According to PBEsol, AuMnTiHf in P4mm (same cell size and shape as HfTiMnNi) has a lowest Γ-point phonon frequency excluding acoustic modes (imaginary reported as negative) of 121.0 cm-1.
At the PET-OMat-S (machine-learned potential) level, ordered Ga0.5Al0.5BSb2 in Pmm2 ((001) biaxial strain, ε_∥ = +3%, ε_⊥ = 0) (remark: without LO-TO splitting) shows a highest-frequency Γ mode without LO–TO splitting of 471 cm-1.
According to r2SCAN, SnTaNbO6 in Cm (-1% biaxial strain in the (001) plane) has a lowest Γ-point phonon frequency excluding acoustic modes (imaginary reported as negative) of -51.02 cm-1.
At the r2SCAN level, FeB-type TiSi in Pnma (+0.5% biaxial strain in the (001) plane) shows a largest Si–ligand distance in the first coordination shell of 2.757 angstrom and a (001) out-of-plane strain of -0.244 %.
At the r2SCAN level, Zr4CN in Cmmm (under biaxial strain of -2% in the (010) plane) shows a D(E) averaged from about 0.2 eV below to about 0.2 eV above E_F of 0.563 states/eV per atom, an E_strained − E_unstrained of 16.32 meV per atom and a half-trace of the in-plane stress tensor (compression negative) of -8.055 GPa.
At the PBEsol level, tellurium disulfide in Fdd2 shows an atomic volume of 25.7 A^3/atom.
According to AM05, CsScGeBr6 in P312 has a calculated lowest direct band-gap energy E_dir of 2.756 eV.
According to r2SCAN, IrAgCuGa in F-43m has a D(E) averaged from about 0.2 eV below to about 0.2 eV above E_F of 0.349 states/eV per atom, a mean Fermi velocity ⟨v_F⟩ of 7.811 10⁵ m/s, a Drude ħω_p (rms average over x, y and z) of 6.802 eV and a ρ_0λ averaged over transport directions of 9.320 10⁻¹⁶ Ω m².
At the BEEF-vdW level, Ti2MnFePt4 in Cmmm shows a magnetization M of 0.72 μ_B/atom.
According to r2SCAN+D3(BJ)-ATM, ordered Sr0.5Ba0.5O2 in C2/m has a static dielectric constant of 13.0.
According to LDA, Al3GaPAsSb2 in Amm2 (remark: doubtful: the gap is so narrow that the bands may be inverted) has an average electron effective mass of 0.09 m_0.
According to r2SCAN, CoHfSrAs2 in I-4m2 has a heat of formation of -0.90 eV/atom.
According to HSE06+BSE, TiSrSi2O7 in Cmcm has a binding energy of the lowest Q = 0 exciton of 2.466 eV, a lowest bright exciton energy of 4.738 eV and a refractive index at λ = 589 nm from the Bethe–Salpeter equation of 1.797.
At the AM05 level, In2Al5N4As3 in Cm shows a D(E) averaged from about 0.4 eV below to about 0.4 eV above E_F of 0.105 states/eV per atom.
According to PET-OMat-S (machine-learned potential), Cu2HfMg in P4/mmm has a heat of formation of -0.11 eV/atom.
At the PET-OMAD-S (machine-learned potential) level, ZrScN in P-6m2 shows a lowest Γ-point phonon frequency excluding acoustic modes (imaginary reported as negative) of 49.79 cm-1.
At the HSE06 level, ordered Sn0.375Si0.125Ge0.5 in Amm2 shows a D(E) averaged from about 0.2 eV below to about 0.2 eV above E_F of 0.028 states/eV per atom.
According to PBEsol, Zn2Hg2BeSe5 in I-4m2 (uniaxially strained by +2.4% along [100]) has a lowest Γ-point phonon frequency excluding acoustic modes (imaginary reported as negative) of 24.72 cm-1.
At the r2SCAN level, SnGe5 in P3m1 (P = 6 GPa) shows a volumetric change of -7.619 %.
At the LDA level, MgHg2ZnSe4 in R3m shows an atomic volume of 25.9 A^3/atom.
According to HSE06+D3(BJ), Sn3S2Se4 in P3m1 has a calculated E_g of 1.35 eV.
According to PBEsol, AlGaMgSeSTe2 in P1 has a static dielectric constant of 10.1.
At the PET-OMat-S (machine-learned potential) level, Mo5Ta2Ti in I4/mmm shows an atomic volume of 16.3 A^3/atom.
According to PBEsol, SnGaRh6Ca2Ge2 in P-6m2 has a D(E) averaged from about 0.4 eV below to about 0.4 eV above E_F of 0.517 states/eV per atom and an ω_max(Γ) of the simulation cell of 330.5 cm-1.